First-principles data

Si2CGe in C2/m, (010) surface, 8.8 Å film by DFT (LDA) => work function φ 4.57 eV
rhombohedral ordered Mg₀.₄Cd₀.₆S₀.₂Te₀.₈ in R3m, (112̄0) face, d_slab = 6.7 Å by DFT (r2SCAN) => computed minimum direct band gap 2.300 eV
GaAl3PSb3 in R3m, (11-20) surface, 8.5 Å film by hybrid DFT (HSE06) (remark: doubtful: it includes the strain energy of another functional's geometry) => E_surf 0.55 J m⁻²
orthorhombic La₂Mg in Cmcm by DFT-PBEsol => ΔEf -0.04 eV/atom